formula & space group & case & functional & remark & result \\
\hline
rutile (TiO$_2$) & - & Rh atom occupying a Ti lattice site ($\mathrm{Rh_{Ti}}$), net spin 3 μB at charge +2 and 2 μB at charge +1 & r²SCAN & depends on the cell's size; the host also self-traps holes; from an extrapolated curve; such barriers missed their lab check, and real ones can be far lower & classical capture barrier from the configuration-coordinate curves (hole capture at charge +1) 0.16 eV; Marcus capture barrier (hole capture at charge +1) 0.16 eV \\
monoclinic ZrO2 & P21/c & Ga on Zr's site, net spin 3 μB at charge +2 and 2 μB at charge +1 & HISS & the same atoms are lower as another defect; the host also self-traps holes; such barriers missed their lab check, and real ones can be far lower & classical capture barrier from the configuration-coordinate curves (hole capture at charge +1) 0.06 eV; Marcus capture barrier (hole capture at charge +1) 0.06 eV \\
corundum (Al$_2$O$_3$) & - & interstitial Ni ($\mathrm{Ni_{i}}$), net spin 2 μB at charge +2 and 1 μB at charge +1 & r²SCAN & from an extrapolated curve; such barriers missed their lab check, and real ones can be far lower & classical capture barrier from the configuration-coordinate curves (electron capture at charge +2) 0.67 eV \\
α-quartz GeO$_2$ & P3$_1$21 & S atom occupying an O lattice site ($\mathrm{S_{O}}$), net spin 0 μB at charge +2 and 1 μB at charge +1, in a metastable form at charge +2 & HISS & the same atoms are lower as another defect; a lower electronic state was found; one vibration describes it poorly; such barriers missed their lab check, and real ones can be far lower & classical capture barrier from the configuration-coordinate curves (hole capture at charge +1) 0.49 eV; Marcus capture barrier (hole capture at charge +1) 0.20 eV \\